Simulation summary

With GGA-PBEsol, we obtain for the hexagonal Nb2Cu3Al(10-10) surface [P6_3/mmc, No. 194] (12.8-Å-thick slab) (remark: doubtful: a missing or small moment may come from starting with too little spin, or none) a largest local spin magnetic moment μ_spin of 0.000 μ_B.

Calculations on orthorhombic La2RhSn4 [Amm2, No. 38] with r²SCAN yield a bulk modulus K of 67 GPa.

With GGA-PBEsol, we obtain for Zr on the Nb site (ZrNb) (3-fold site) in hexagonal Nb3GaC2 [P6_3/mmc, No. 194] (1 of 24 replaced) a ΔE_sub of -0.39 eV.

With DFT-LDA, we obtain for orthorhombic Sc2O2ClBr [Pmm2, No. 25] (remark: doubtful) a me* of 1.60 m_0.

Calculations on the (100) surface of Ru3RhAl4 [I4/mmm] (8.4 Å film) with r2SCAN+D3(BJ) yield a vacuum work function of 4.76 eV.

Calculations on orthorhombic SrCa3MgZn3 [Fmmm, No. 69] with WC (remark: doubtful: it includes the strain energy of another functional's geometry) yield an enthalpy of mixing ΔH_mix from the I4/mmm end members Sr4MgZn3 and Ca4MgZn3 of 7.959 meV atom⁻¹.

With r2SCAN+D3(BJ), we obtain for rhombohedral Cd4ZnSSe4 [R3m, No. 160] (remark: doubtful: it includes the strain energy of another functional's geometry) an enthalpy of formation of -0.76 eV per atom.

With r²SCAN, we obtain for Pd substituting for Ir in La2Ir3Ga [R-3m] (1 in 12) an a-axis length of 5.710 Å, a unit-cell parameter c of 12.26 Å, a mean dopant–neighbour distance over the 12 closest atoms of 3.001 Å and a change in cell volume per atom of 0.354 %.

Calculations on the rhombohedral Ni2CuAl4(11-20) surface [R-3m, No. 166] (10.1-Å-thick slab) with rMS-RPBEl yield a vacuum work function of 4.54 eV.

With GGA-PBEsol, we obtain for Mn on the Si site (MnSi) (site 4 of 5) in monoclinic Si5CGe4 [Cm, No. 8] (1 of 20 replaced) a near-Fermi-level density of states (DOS, window half-width ≈ 0.4 eV) of 0.158 states/eV per atom, a DOS spin polarization near EF of -11.18 %, a net spin magnetization integrated over the cell of 2.951 μ_B and a largest local spin magnetic moment μ_spin of 2.504 μ_B.

With DFT-LDA, we obtain for the monoclinic Mn2TiS4(010) surface [C2/m, No. 12] (8.2-Å-thick slab) a near-Fermi-level density of states (DOS, window half-width ≈ 0.2 eV) of 0.590 states/eV per atom, a DOS spin polarization near EF of 0.68 % and a largest local spin magnetic moment μ_spin of 3.619 μ_B.

Calculations on a neutral missing Al atom (VAl) (site 3 of 3) in orthorhombic Ti2AgAl3 [Amm2, No. 38] (36-atom host supercell) with r²SCAN yield an average outward breathing displacement of the defect's nearest neighbours of -0.005 Å and a maximum host-atom displacement of 0.088 Å.

With r²SCAN, we obtain for rhombohedral SnGe11 [R3, No. 146] an a-axis length of 7.016 Å and a unit-cell parameter c of 20.08 Å.

With r²SCAN, we obtain for tetragonal Ba2MgAu [P4/mmm, No. 123] an a-axis length of 4.084 Å, a unit-cell parameter c of 8.753 Å, a mass per unit volume of 5.642 g/cc, a mean nearest-neighbour distance of 3.545 Å and a minimum nearest-neighbour distance of 3.461 Å.

Calculations on the orthorhombic NbVMo3(110) surface [Cmcm, No. 63] (8.5-Å-thick slab) with GGA-PBEsol yield a vacuum work function of 4.29 eV.

With r²SCAN, we obtain for Si on the As site (SiAs) (site 4 of 4) in orthorhombic In3Al2PAs4 [Imm2, No. 44] (1 of 20 replaced) an a-axis length of 4.131 Å, a length of lattice vector b of 4.163 Å, a unit-cell parameter c of 29.65 Å, a mean dopant–neighbour distance over the 4 closest atoms of 2.551 Å and a change in cell volume per atom of -0.069 %.

With PET-OMAD-S (machine-learned potential), we obtain for the orthorhombic HfZr4CN4(010) surface [Imm2, No. 44] (9.1-Å-thick slab) a surface energy σ of 1.47 J m-2.

With optPBE-vdW, we obtain for Ni on the Ga site (NiGa) in TlSe-type In0.5Ga0.5Te (1 of 8 replaced) (remark: doubtful: the moment doesn't fit the electron count, so bands are partly filled on this k-mesh) a net spin magnetization integrated over the cell of 1.831 μ_B and a largest local spin magnetic moment μ_spin of 0.872 μ_B.

Calculations on a neutral missing Te atom (VTe) in tetragonal Tl2ZnSiTe4 [I-42m, No. 121] (32-atom supercell, elemental reference states) with DFT-LDA yield an energy of formation of 1.76 eV.

With SevenNet-l3i5 (machine-learned potential), we obtain for the (100) surface of YScSi [I4/mmm] (6.3 Å film) a surface energy σ of 1.07 J m-2.

With HSE, we obtain for the monoclinic Cs4RuO4(010) surface [C2/m, No. 12] (9.9-Å-thick slab) a magnetic moment per atom of 0.22 μB per atom.

With HSE, we obtain for the (001) surface of Sr3SeTe2 [Immm] (6.9 Å film) a mean nearest-neighbour distance of 3.192 Å, a z_max − z_min of the slab's atomic positions of 4.780 Å and a minimum nearest-neighbour distance of 3.084 Å.

With r²SCAN, we obtain for the tetragonal Sc4SiSe3(100) surface [I4/mmm, No. 139] (5.4-Å-thick slab) a surface energy σ of 0.62 J m-2.

With r²SCAN, we obtain for the monoclinic SrSiAs2O8(100) surface [C2/m, No. 12] (3.9-Å-thick slab) a surface energy σ of 1.85 J m-2.